First-principles data

Y₂Mg₂Ru (I4/mmm, tetragonal) by r²SCAN -> energy of formation -0.25 eV per atom